Simulation summary

When CsMgSb (space group P4/nmm, tetragonal) is calculated with GGA-PBEsol, the C13 is 11.54 GPa, the C33 is 26.03 GPa, the C44 is 8.24 GPa, the Poisson's ratio (Hill) is 0.236, the polycrystalline longitudinal sound velocity is 2.880 km/s and the transverse elastic wave velocity in the polycrystal is 1.694 km/s.
We ran GGA-PBEsol on Al3GaIn2Sb6 (space group P31m, trigonal) and found that its C13 is 25.06 GPa, its C33 is 101.5 GPa, its C44 is 20.62 GPa, its Poisson's ratio (Hill) is 0.279, its Vickers hardness HV from an empirical formula is 3.886 GPa and its polycrystalline longitudinal sound velocity is 4.095 km/s.
We ran GGA-PBEsol on LaOPZn (space group R-3m, rhombohedral) and found that its C13 is 55.26 GPa, its C33 is 176.4 GPa, its C44 is 45.75 GPa, its Poisson's ratio (Hill) is 0.277, its polycrystalline longitudinal sound velocity is 5.436 km/s and its transverse elastic wave velocity in the polycrystal is 3.021 km/s.
When Co3Ga4Mn (space group P4/mmm, tetragonal) is calculated with GGA-PBEsol, the C13 is 156.2 GPa, the C33 is 197.5 GPa, the C44 is 120.0 GPa, the highest spin moment of any atom is 2.365 Bohr magnetons, the Poisson's ratio (Hill) is 0.306 and the polycrystalline longitudinal sound velocity is 5.627 km/s.
We ran GGA-PBEsol on IrCuAl2 (space group P-6m2) and found that its C13 is 118.1 GPa, its C33 is 301.0 GPa, its C44 is 67.50 GPa, its direction-averaged ωp is 6.569 eV, its Drude plasma frequency for light polarized in the basal plane is 5.738 eV and its intraband plasma frequency ωp (E ∥ c) is 7.976 eV.
When BaBi2Na2Sr (space group P-4m2, tetragonal) is calculated with N12, the C13 is 12.37 GPa, the C33 is 36.46 GPa, the C44 is 7.53 GPa, the Poisson's ratio (Hill) is 0.301, the polycrystalline longitudinal sound velocity is 2.648 km/s and the transverse elastic wave velocity in the polycrystal is 1.413 km/s.
We ran GGA-PBEsol on Co2CuNb (space group P4/mmm, tetragonal) and found that its C13 is 191.7 GPa, its C33 is 336.6 GPa, its C44 is 139.8 GPa, its Poisson's ratio (Hill) is 0.295, its polycrystalline longitudinal sound velocity is 6.331 km/s and its transverse elastic wave velocity in the polycrystal is 3.412 km/s.
When Al3AsSb2 (space group I-4m2) is calculated with GGA-PBEsol, the C13 is 44.42 GPa, the C33 is 86.27 GPa, the C44 is 39.73 GPa, the Poisson's ratio (Hill) is 0.274, the Vickers hardness HV from an empirical formula is 4.735 GPa and the polycrystalline longitudinal sound velocity is 4.966 km/s.
We ran GGA-PBEsol on Mg3ZnSe4 (space group R-3m) and found that its C13 is 39.63 GPa, its C33 is 127.7 GPa, its C44 is 40.65 GPa, its Poisson's ratio (Hill) is 0.252, its polycrystalline longitudinal sound velocity is 5.088 km/s and its transverse elastic wave velocity in the polycrystal is 2.929 km/s.
When GeZn2Zr (space group P4/mmm, tetragonal) is calculated with HSE06, the C13 is 64.03 GPa, the C33 is 158.8 GPa, the C44 is 65.52 GPa, the Poisson's ratio (Hill) is 0.252, the polycrystalline longitudinal sound velocity is 5.112 km/s and the transverse elastic wave velocity in the polycrystal is 2.944 km/s.
We ran HSE06 on InSnZr2 (space group P4/mmm, tetragonal) and found that its C13 is 74.48 GPa, its C33 is 158.7 GPa, its C44 is 60.22 GPa, its Poisson's ratio (Hill) is 0.358, its polycrystalline longitudinal sound velocity is 4.282 km/s and its transverse elastic wave velocity in the polycrystal is 2.015 km/s.
We ran HSE06 on NiV (space group P4/mmm, tetragonal) and found that its C13 is 152.9 GPa, its C33 is 388.0 GPa, its C44 is 135.9 GPa, its Poisson's ratio (Hill) is 0.316, its polycrystalline longitudinal sound velocity is 6.698 km/s and its transverse elastic wave velocity in the polycrystal is 3.475 km/s.